DFT results

triclinic MgGa2Se2Te2 (#1) / GGA-PBEsol / volume per atom 28.2 Å³/atom
monoclinic ordered Hg0.5Cd0.5S (#8) / r²SCAN / volume per atom 25.7 Å³/atom